- Co5Ru (Amm2): r2SCAN ρ$_{calc}$ 9.72 g/cm3, energy relative to competing phases 128 meV atom⁻¹, E$_{coh}$ 4.84 eV atom⁻¹, density of states at the Fermi level 0.80 per eV per atom
- Sn$_3$P$_2$O$_8$ (P2$_1$/c): r2SCAN ρ$_{calc}$ 4.03 g/cm3, energy relative to competing phases -18 meV atom⁻¹, E$_{coh}$ 5.01 eV atom⁻¹ [measured: Sn3P2O8 (amorphous): density = 3.823 g/cm³ (290 K)]
- Ir$_2$PbO$_6$ (P$\bar{3}$1m): r2SCAN ρ$_{calc}$ 9.38 g/cm3, energy relative to competing phases 73 meV atom⁻¹, E$_{coh}$ 4.71 eV atom⁻¹, density of states at the Fermi level 0.35 per eV per atom
- Bi$_2$SrKO$_6$ (I$\bar{4}$2m): r2SCAN ρ$_{calc}$ 7.09 g/cm3, energy relative to competing phases 16 meV atom⁻¹, E$_{coh}$ 4.06 eV atom⁻¹, density of states at the Fermi level 0.09 per eV per atom
- InSbTe$_3$ (P2$_1$/m): r2SCAN+rVV10 ρ$_{calc}$ 6.36 g/cm3, energy relative to competing phases 16 meV atom⁻¹, E$_{coh}$ 2.85 eV atom⁻¹, density of states at the Fermi level 0.08 per eV per atom
- CoFe$_4$B$_2$P (I4/mcm): r2SCAN ρ$_{calc}$ 7.36 g/cm3, energy relative to competing phases 59 meV atom⁻¹, E$_{coh}$ 5.15 eV atom⁻¹, density of states at the Fermi level 0.80 per eV per atom
- ZrGe$_2$ (Cmcm): r2SCAN ρ$_{calc}$ 7.17 g/cm3, energy relative to competing phases -45 meV atom⁻¹, E$_{coh}$ 5.10 eV atom⁻¹, density of states at the Fermi level 0.26 per eV per atom
- Pb$_2$OSe (P4/nmm): r2SCAN ρ$_{calc}$ 7.85 g/cm3, energy relative to competing phases 86 meV atom⁻¹, E$_{coh}$ 3.63 eV atom⁻¹
- CuBS$_2$ (I$\bar{4}$2d): r2SCAN ρ$_{calc}$ 4.09 g/cm3, energy relative to competing phases -16 meV atom⁻¹, E$_{coh}$ 4.44 eV atom⁻¹
- LaAu3In4 (P4/mmm): PBEsol ρ$_{calc}$ 10.59 g/cm3, energy relative to competing phases 16 meV atom⁻¹, density of states at the Fermi level 0.42 per eV per atom
- TiZrPb$_2$O$_6$ (P4mm): r2SCAN ρ$_{calc}$ 7.82 g/cm3, energy relative to competing phases 21 meV atom⁻¹, E$_{coh}$ 5.93 eV atom⁻¹
- BiRbTe$_2$ (R$\bar{3}$m): r2SCAN+rVV10 ρ$_{calc}$ 5.97 g/cm3, energy relative to competing phases -38 meV atom⁻¹, E$_{coh}$ 2.82 eV atom⁻¹
- Sn$_2$O$_3$ (R$\bar{3}$): optB86b-vdW ρ$_{calc}$ 5.53 g/cm3, energy relative to competing phases 49 meV atom⁻¹
- V$_2$HfO$_6$ (C2/m): r2SCAN+U ρ$_{calc}$ 5.10 g/cm3, energy relative to competing phases 57 meV atom⁻¹
- Ga$_8$Rh$_3$Y$_3$ (Immm): r2SCAN ρ$_{calc}$ 7.54 g/cm3, energy relative to competing phases 43 meV atom⁻¹, E$_{coh}$ 4.45 eV atom⁻¹, density of states at the Fermi level 0.51 per eV per atom
- SnAg$_3$Te$_4$ (I$\bar{4}$2m): r2SCAN+rVV10 ρ$_{calc}$ 6.16 g/cm3, energy relative to competing phases 45 meV atom⁻¹, E$_{coh}$ 2.96 eV atom⁻¹, density of states at the Fermi level 0.52 per eV per atom